First-principles data

[r2SCAN+rVV10, calibrated] Eu2SnCl6 (space group P-3m1): δIS(¹¹⁹Sn) = 4.40 mm/s
[r2SCAN+rVV10, calibrated] ilmenite-type TiSnO3 (space group R-3, No. 148): δIS(¹¹⁹Sn) = 2.88 mm/s
[r2SCAN+rVV10, calibrated] O5 Se1 Sn1 (space group C2/c, No. 15): δIS(¹¹⁹Sn) = 0.20 mm/s
[r2SCAN, calibrated] Hf16 Li4 Pd17 Sn17 (space group I-4, No. 82), element: Sn: δIS(¹¹⁹Sn) = 1.49 mm/s
[r2SCAN+rVV10, calibrated] EuYbSnCl6 (space group P-6): δIS(¹¹⁹Sn) = 4.42 mm/s
[r2SCAN+rVV10, calibrated] t-barium tetrafluorostannate: δIS(¹¹⁹Sn) = 3.23 mm/s